First-principles data

[HSE06+rVV10 on r²SCAN+rVV10 geometries] single Fe adatom on a free-standing pristine 1T-TiS₂ monolayer (remark: the same calculation in r2SCAN+rVV10 missed its lab check): depth of the deepest binding site below the free-atom energy (positive if bound) = 3.35 eV, energy at the penetration transition state, referenced to the free atom = -1.58 eV
[r2SCAN] In₂O₃ in the amorphous phase, O atom (bonded to 4 In; 3.23 Å from the defect) at an O vacancy holding two H (charge 0; as two H on metals; the missing O was bonded to 4 In; nearest metals In at 2.0 Å, In at 2.1 Å, In at 2.9 Å, In at 3.2 Å and In at 3.6 Å) (remark: such values missed their lab check; a learned potential made the glass; the structure isn't a minimum in HSE06): ¹⁷O NMR quadrupolar coupling parameter C_Q = 2.34 MHz, EFG asymmetry parameter η = 0.47
[HSE06 on r²SCAN geometries] InGaZnO₄ (amorphous, low density, 4.75 g/cm³), Ga atom (bonded to 4 O; 3.95 Å from the defect) at an O vacancy holding two H (charge 0; as two H on metals; the missing O was bonded to 1 In, 1 Ga and 1 Zn; nearest metals Ga at 2.0 Å, Zn at 2.2 Å, In at 2.2 Å, Ga at 3.0 Å and Zn at 3.7 Å) (remark: such values missed their lab check; a learned potential made the glass; the sign means little, as η is near 1): C_Q(⁷¹Ga) = 9.7 MHz
[r2SCAN] Sn on In's site with added H near the interface of amorphous HfO2 on amorphous In3GaZn2O8, 3.1 Å into the amorphous In3GaZn2O8 from interface 1 (remark: one site in one model; not checked against measurements): Eb(H) referenced to H interstitial 6.3 Å inside a-In₃GaZn₂O₈, bound > 0, EF = EV of a-In₃GaZn₂O₈ = -0.20 eV, EB, positive when bound, relative to interstitial H 6.3 Å deep in amorphous In₃GaZn₂O₈, EF at the centre of the amorphous In₃GaZn₂O₈ gap = -0.20 eV, H dissociation energy to interstitial H 6.3 Å into a-In₃GaZn₂O₈, EF at the CBM of a-In₃GaZn₂O₈ = -0.20 eV
[ωB97M-V//ωB97X-D3(BJ)] gaseous Sr(allyl)2, name: bis(allyl)strontium: C 2p character of the orbital vacated on vertical ionization = 93 %, contribution from outside the free atoms' occupied shells to the orbital emptied by vertical ionisation = 5 %, √⟨r²⟩ of the orbital emptied upon vertical ionization = 1.8 Å
[B2GP-PLYP-D3(BJ)//ωB97X-D3(BJ)] process e⁻ + C₃H₈ → C₂H₅ + CH₃⁻ (dissociative attachment, gas phase), parent molecule: propane (remark: not checked against measurements): thermochemical reaction threshold ΔE(0 K) = 3.70 eV
[ωB97M-V//ωB97X-D3(BJ)] vapor-phase RuI₂(CO)₂ splitting into neutral RuI₂(CO) and CO fragments (remark: not checked against measurements): bond cleavage energy at 0 K = 1.58 eV
[r²SCAN + spin-orbit coupling] Ni1 Sn3 Sr1 [No. 107], r²SCAN geometry: ⟨vF⟩ = 7.15 ×10⁵ m/s
[HSE06] α-quartz SiO₂ [No. 154], H-vacancy pair (Hᵢ–v_Si), charge -2, spin 1/2, about C1 symmetry, nucleus: Si with 4 O at 1.60 to 1.68 Å, 3.86 Å from the atom with the most spin (remark: the isotropic part lacks core polarization): smallest-magnitude principal value of the ²⁹Si hyperfine tensor = -1.38 MHz, ²⁹Si principal hyperfine coupling constant (intermediate in magnitude) = -1.67 MHz, largest-magnitude principal value of the ²⁹Si hyperfine tensor = -3.26 MHz
[ωB97M-V/SMD//B3LYP-D4] the aqueous cleavage of the Si-N bond of Si(NH2)F2-N(SiH3)2 (a cluster model of silicon nitride) by HF, 3 further explicit waters, etchant at 1 mol/L, associative path (remark: this method missed its lab check; ωB97M-V's Si-N barriers are far below those from measured etch rates): contribution of the gas-phase electronic energy to Δ‡G at T = 25 °C = -26.9 kJ mol⁻¹, ΔΔG‡_solv (continuum model, 25 °C) = 8.1 kJ mol⁻¹, zero-point component ΔE_ZPE of the Gibbs activation energy at 25 °C = 4.0 kJ mol⁻¹, thermal enthalpy component of the free energy barrier at 25 °C = -1.7 kJ mol⁻¹, contribution of the entropy of activation to ΔG‡ at 25 °C (−TΔS‡) = 54.5 kJ mol⁻¹
[r²SCAN+rVV10] Si(100)-(2×1) surface with every surface dimer terminated by one F per atom, etch step (*Si)2SiF2 + F(g) → (*Si)SiF3 + *Si• (F• breaking the Si-Si back bond; once the site has reacted with 1 F2), 1.18 nm² surface cell (remark: not checked against measurements; its electronic state is in doubt): reaction energy relative to the separated reactants = -4.11 eV
[PBE0-D3(BJ)/SMD//B3LYP-D4 with 12 explicit outer waters] the aqueous equilibrium [VO(O2)(OH)2]⁻ ⇌ [VO2(O2)(OH)]²⁻ + H⁺, ligand, in any protonation state: peroxide (remark: the same calculation in ωB97M-V/SMD missed its lab check; the method's mean absolute error on like measurements is 2.2 log units): pKa (25 °C) = 6.1
[ωB97M-V//ωB97X-D3(BJ)] reactant complex of the gas-phase abstraction Ru(cymene)(tmm) + CH3 → Ru(cyclo[C(C(CH3)2)CHCHC(CH3)CHCH])(tmm) + CH4, doublet; cymene: p-cymene, tmm: trimethylenemethane (remark: not checked against measurements): enthalpy relative to the separated reactants at 298 K = -3.9 kJ mol⁻¹
[rev-vdW-DF2 on r²SCAN+rVV10 geometries] a-SiCN:H with 21 at.% H (modeled as Si₄₆N₃₂C₂₆H₂₈), one Cl2 molecule, deepest energy well in a single cell, centered 1.77 Å from the closest atom of the undisturbed matrix, with a closest contact of 1.93 Å between Cl and H (remark: not checked against measurements; the glass is a bond-switching model; for the intact gas, which may also react with the glass): solution energy E_sol (gas-phase reference, negative = bound) = 0.80 eV
[transition-state theory on r²SCAN+rVV10] clean Cu(111), reaction Hf(NMe2)4 → C8H23HfN4* + H* (by C-H scission; Hf(NMe2)4 = tetrakis(dimethylamido)hafnium) at a full inhibitor layer of diethyl sulfide (bound by Et2S → C4H9S* + ½ H2; 2.7 per nm²), less one molecule per cell,, 1.48 nm² surface unit cell, gas-phase pressure of 10 Pa (remark: not checked against measurements; with estimated vibrations): Ea(from adsorbed state, 250 °C) in the Arrhenius rate law = 1.08 eV, log10(ν / s⁻¹) of the reaction out of the adsorbed state at 250 °C = 9.9, decadic logarithm of the rate coefficient in s⁻¹ for reaction out of the adsorbed state at 250 °C = -0.5, lg(k_rev/s⁻¹), T = 250 °C = 8.5, decadic logarithm of the reaction probability per incident molecule at 250 °C = -10.7
[B2GP-PLYP-D3(BJ)//ωB97X-D3(BJ)] gas-phase dissociation WO(NMe2)2 → W(NMe2)2 + O (remark: not checked against measurements; a ground state's spin is unsure): bond cleavage energy at 0 K = 8.17 eV
[r²SCAN-D4//ωB97X-D3(BJ)] the gas-phase dissociation ZrCl(NMe2) → Zr(NMe2) + Cl (remark: not checked against measurements; a ground state's spin is unsure): bond cleavage energy at 0 K = 5.50 eV
[PBE0-D3(BJ)//ωB97X-D3(BJ)] the gas-phase dissociative ionization e⁻ + C5F12 → CF3CF2CFCF2CF3 + F⁺ + 2 e⁻, parent molecule: perfluoropentane: thermochemical reaction threshold ΔE(0 K) = 22.04 eV
[HSE06] rutile SnO₂ [No. 136], Ga substituting for Sn, charge +1, spin 1, about C2v symmetry, nucleus: Ga with 6 O at 1.90 to 2.21 Å, part of the defect, 2.21 Å from the atom with the most spin (remark: the isotropic part lacks core polarization): principal value of A(⁶⁹Ga) closest to zero = -25.8 MHz, ⁶⁹Ga principal hyperfine coupling constant (second largest in magnitude) = -27.1 MHz, largest-magnitude principal value of the ⁶⁹Ga hyperfine tensor = -28.2 MHz
[HSE06 ΔSCF on r²SCAN+rVV10 geometries] amorphous Al₂O₃ surface at a coverage of 7.2 F atoms per nm², surface Al atom (bonded to 3 O and F, and to Cl of the adsorbate; 1.4 Å below the adsorbate-free surface's top heavy atom) beside intact adsorbed BCl3, at a coverage of 0.90/nm² (remark: its lab check passed, but had no case like this; one small patch, and a learned potential made the glass; the surface is metastable, as it has a lower form; partly dissociated, with a bond stretched by over 18%; at best metastable, as a reacted form is lower; a bond of the surface opens): binding energy offset of the aluminum 2p3/2 photoemission peak from the substrate's own peak = 0.43 eV
[transition-state theory on HSE06-D3(BJ)//r²SCAN+rVV10] bare monoclinic HfO2(-111), reaction AlMe3 → AlMe2* + Me* (dissociative adsorption), 1.31 nm² cell (remark: r2SCAN+rVV10 missed its lab check on barriers): log10 surface reaction rate constant (s⁻¹, from the adsorbed state, 100 °C) = 6.1, log10 surface reaction rate constant (s⁻¹, from the adsorbed state, 200 °C) = 7.6, log10 surface reaction rate constant (s⁻¹, from the adsorbed state, 300 °C) = 8.6, log10 surface reaction rate constant (s⁻¹, from the adsorbed state, 400 °C) = 9.2
[r2SCAN] a-InZnO (In:Zn = 1:1), Zn atom (bonded to 4 O; 3.45 Å from the defect) at an O vacancy (charge 0; the missing O was bonded to 3 In and 1 Zn; nearest metals Zn at 1.9 Å, In at 2.1 Å, In at 2.2 Å, In at 2.7 Å and Zn at 3.3 Å) (remark: such values missed their lab check; a learned potential made the glass; the structure isn't a minimum in HSE06; it may ionize in a larger cell): QCC C_Q for Zn-67 = 11.3 MHz, EFG asymmetry parameter η = 0.50
[r²SCAN+rVV10] polar o-phase of ZrO₂ (Pca2₁), (001) film, εxx = εyy = +1%: ECN of Zr = 6.7, average length of bonds to Zr = 2.153 Å, ECN of O = 3.4, average length of bonds to O = 2.153 Å
[HISS] O-O dimer formed by self-trapped holes (peroxide, defect charge +2) in an amorphous oxide with cation ratio In:Ga:Zn = 1:1:2, on atoms within a few Å of an O site at the top of the valence band, originally bonded to Zn at 1.95 Å, Zn at 2.02 Å, In at 2.12 Å, In at 2.35 Å (remark: a learned potential made the glass; not checked against measurements, and a related check on crystals missed; one site in one model): E_CBM - E(2+/0) = 2.49 eV, E(2+/0) - E_VBM = 1.02 eV
[PBE0-D3(BJ)//ωB97X-D3(BJ)] F atom loss on electron ionization of gaseous TiH₂F₂ leaving a rearranged TiH₂F⁺ cation and 2 free electrons (remark: not checked against measurements): thermochemical reaction threshold ΔE(0 K) = 13.44 eV
[harmonic transition-state theory on r²SCAN+rVV10//rev-vdW-DF2] the reaction SiI3N(C(CH3)(NCH(CH3)2))(CH(CH3)2)* → SiI2N(C(CH3)(NCH(CH3)2))(CH(CH3)2)* + I* on Si-terminated NiSi2(111) (remark: the same calculation in rev-vdW-DF2 missed its lab check on barriers; the barrier may be too low, as DFT didn't follow the whole path): log10 kb (s⁻¹ per site, unit coverages) at 300 °C = -4.6, log10 of the reaction probability per gas-surface collision at 300 °C = -6.2
[r²SCAN-D4//ωB97X-D3(BJ)] dissociative attachment process e + SiFCl → F⁻ + SiCl in the gas phase (remark: not checked against measurements): thermochemical reaction threshold ΔE(0 K) = 2.96 eV
[ωB97M-V//ωB97X-D3(BJ)] the gas-phase dissociation Ru(allyl)I(CO)3⁻ (rearranged) → Ru(allyl)I(CO)2⁻ + CO (remark: not checked against measurements): ΔE of dissociation at 0 K = 0.44 eV
[rev-vdW-DF2//r²SCAN+rVV10] bare W(110), reaction Hf(NMe2)4 → Hf(NMe2)3* + NMe2* (Hf(NMe2)4 = tetrakis(dimethylamido)hafnium) at a full inhibitor layer of iodoethane (bound by EtI → C2H4* + I* + ½ H2; 2.7 per nm²), less one molecule per cell,, 1.48 nm² cell (remark: not checked against measurements; from a constrained structure, not a true saddle; the inhibitors move aside, over an unknown barrier; the reference layer relaxed to a lower form): apparent activation energy relative to the separated reactants = 0.11 eV, transition-state energy relative to the adsorbed state = 0.97 eV, transition-state destabilization by the inhibitor (positive if raised), inhibited minus uninhibited surface at their respective best sites = 3.12 eV
[B2GP-PLYP-D3(BJ)//ωB97X-D3(BJ)] gaseous CoCl2(NH2), name: amidodichlorocobalt (remark: not checked against measurements; an electronic state is unsure): vertical IP = 9.76 eV, adiabatic ionization potential = 9.46 eV, electron affinity (vertical) = 3.52 eV, EA (adiabatic) = 3.82 eV
[ωB97X-D3(BJ)] reactant complex of the gas-phase abstraction Ru(PhEt)(chd) + OH → Ru(cyclo[C(CHCH3)CHCHCHCHCH])(chd) + H2O, doublet; PhEt: ethylbenzene, chd: 1,3-cyclohexadiene: ΔS(298 K, 1 bar) relative to separated reactants = -124.2 J/(mol K), bond length d_Ru–O of the additional bond between the two reacting species = 1.96 Å, MBO(Ru–O) for the additional bond between reactants 1 and 2 = 0.81, total Hirshfeld charge of the reactant 1 fragment = 0.31 e, fragment spin population of reactant 1 = 0.97
[r²SCAN+rVV10] lanthanum-doped wurtzite Al₀.₇₅Sc₀.₂₅N (16.7% of cation sites), (0001) film, -2% epitaxial strain, one Al₂₈Sc₁₂La₈N₄₈ SQS supercell: mean Bader net atomic charge on aluminum = 2.48 e, mean Bader net atomic charge on lanthanum = 1.78 e, mean Bader net atomic charge on scandium = 1.87 e, mean Bader net atomic charge on nitrogen = -2.21 e